Task: estimate the r2SCAN shifted to the HSE06 gap result for SrMnAsF in P4/nmm.
Answer: calculated onset above band gap 0.03 eV, onset of direct absorption at 10 per μm 2.64 eV, direct absorption at 589 nm 6.7 per μm and efficiency of an ideal solar cell 0.5 μm thick by direct absorption 24.6 %